First-principles data

In₄Pd₅Pt₄ in P1̄, point defect Ga(In), on 1 of 8 sublattice sites by DFT-r2SCAN -> density of states within about 0.4 eV of the Fermi level 0.401 states/eV per atom
SnNi₇ in P6̄m2, point defect Au(Ni) (site 1 of 3), on 1 of 21 sublattice sites by DFT-r2SCAN -> lattice constant a 5.125 Å, lattice constant c 4.188 Å, mean distance from the doped site to its 12 nearest neighbours 2.630 Å, change in volume per atom 2.446 %